| Compound | Functional | Remark | Result |
|---|---|---|---|
| ZnSe(110) on top of CdP2(100), lattice match 2 | r2SCAN+rVV10 | - | work of separation 0.327 J/m²; shortest distance across 2.48 Å; interface dipole 0.215 eV |
| HgI2(001) on top of LaOS(201) | r2SCAN+rVV10 | - | work of separation 0.299 J/m²; shortest distance across 3.02 Å; interface dipole 0.217 eV |
| ZnGa2O4(110) on top of BeS(110) | r2SCAN+rVV10 | - | work of separation 1.42 J/m²; shortest distance across 1.53 Å; interface dipole -0.423 eV |
| Ir(110) on top of AlN(11-20) | r2SCAN+rVV10 | this method failed a lab check: work of separation | work of separation 2.83 J/m² |